DFT results

crystal & system & method & remark & result \\
\hline
hydroxylated α-cristobalite SiO2(101) with 4.9 single silanols per nm² & reaction O-InCl2* + Sb(SiMe3)3 → O-InCl(Sb(SiMe3)2)* + SiMe3Cl (ligand swap with a co-reactant; following O-H* + InCl3 → O-InCl2* + HCl; the grafted In is bonded to one O and one OH of the surface), 1.63 nm² supercell & rev-vdW-DF2//r2SCAN+rVV10 & not checked against measurements & E_a (relative to the adsorbed state) 1.01 eV; TS energy vs. separated reactants -0.46 eV; backward barrier from the adsorbed products 1.41 eV \\
otherwise clean Ge(001)-2×1 & reaction SiCl3* → SiCl2* + Cl* (decomposition of an adsorbed fragment; the group's Cl moves to a surface Ge atom that is bonded to its site, and its Si atom bonds to a surface Ge atom that is bonded to its site) at neighbouring atoms of two dimers in one row (Ge-SiCl3 and Ge-Cl), 2.56 nm² cell & RPBE//r2SCAN+rVV10 & r2SCAN+rVV10 missed its lab check on barriers; a state with two lone dangling bonds may have a lower, spin-polarized form & barrier height 1.07 eV; activation energy of the reverse reaction 0.27 eV \\
Si(001)-(2×1) with SB steps having rebonded edges and H passivation away from the reaction site & reaction SiH2Br2(g) → SiH2Br* + Br* (dissociative adsorption) at two neighbouring rebonded atoms at a step's foot (bare Si and bare Si), 4.73 nm² supercell & r2SCAN+rVV10 & this method missed its lab check on barriers; a lower path may exist & E_a (relative to the adsorbed state) 0.01 eV; TS energy vs. separated reactants -0.38 eV; activation energy of the reverse reaction 2.31 eV; overall energy barrier (largest rise from any state to a later one) 0.01 eV \\